Simulation summary

Compound & Method & Remark & Log10 of the forward rate constant in s⁻¹ (200 °C, per site at unit coverages) & Log10 of the forward rate constant in s⁻¹ (300 °C, per site at unit coverages) & Log10 of the forward rate constant in s⁻¹ (400 °C, per site at unit coverages) & Log10 of the backward rate constant in s⁻¹ (300 °C, per site at unit coverages) \\
\hline
the reaction CH3CO* + O* → CH2CO* + OH* on Mo(110) & harmonic transition-state theory on rev-vdW-DF2 & this method missed its lab check on barriers & -1.4 & 1.0 & 2.7 & 9.2 \\
the reaction cyclo[CH(O)CHCHCHCH]* + O* → cyclo[CCHCH(O)CHCH]* + OH* on Ru(10-11) & harmonic transition-state theory on RPBE//rev-vdW-DF2 & - & -3.1 & -0.2 & 1.8 & 3.9 \\